DFT results

With RPBE ΔSCF on r2SCAN+rVV10 geometries, we obtain for a surface Mo atom (bonded to 10 Mo, and to S of the adsorbate; level with the adsorbate-free surface's top heavy atom; one of 2 alike) beside intact adsorbed BuSH on Mo(110) (clean surface) (coverage 0.89 × 10¹⁴ cm⁻²) (remark: its lab check passed, but had no case like this; at best metastable, as a reacted form is lower) a Mo 3d5/2 core-level binding energy relative to E_F (calibrated against one experimental peak) of 227.69 eV and a Mo 3d5/2 binding energy shift relative to the substrate peak of -0.21 eV.